Sc3Ga5BAl3N12 (space group P31m) by PBEsol => volume 11.3 Å³ per atom
WTaCAl (space group R3m) by MACE-MPA-0 (machine-learned potential) (remark: without LO-TO splitting) => top optical phonon 513 cm⁻¹